fluorite CdF2, (111) biaxial strain, ε = -1% / PBE / lowest optical phonon at the zone centre (negative if imaginary): 188.3 cm⁻¹ / mean electronic relative permittivity: 2.815 / long-wavelength refractive index (mean over directions): 1.678 / birefringence (extraordinary less ordinary index): -0.003; vs observed: unstrained CdF2 (Fm-3m): refractive index = 1.56 (at 589 nm, 298 K); unstrained CdF2 (fluorite, Fm-3m): electronic permittivity = 2.4